Computed values

Crystal; Space group; System; Theory; Remark; Result
Sr7H12Br2; No. 174; neutral V_{Br} defect (15-fold site), 63-atom cell, from the pure elements; HSE06; doubtful: a label or description may not fit the structure that was computed; energy of formation 4.0 eV
CoAg; No. 164; -; PBEsol+DMFT; -; "maximum PM-phase persistent d-shell moment 1.037 μB; largest instantaneous d-electron local moment 1.693 μB"
Se (elemental selenium); No. 63; (110)-oriented surface, 8.7 Å film; HSE06; doubtful; electronic DOS in a window of about ±0.2 eV centered on the Fermi energy 0.314 states/eV per atom
ε-InSe; P-6m2; Au substituting for Se (site 1 of 2), 1 in 16; rVV10; -; substitution energy 1.7 eV